We ran HISS on the (101) surface of BaCaPb (space group P4/nmm) (8.9 Å film) and found that its ionization energy is 3.8 eV.

When a neutral As-on-Cu antisite in BaCuBiAs (space group P4/nmm) (32-atom cell, from the pure elements) is calculated with r2SCAN, the defect formation energy is 0.7 eV.